First-principles data

Task: estimate the PET-OMAD-S (machine-learned potential) result for AlGa3P2N2 [I4/mmm].
Answer: highest zone-center phonon frequency of the computed cell 455.6 cm⁻¹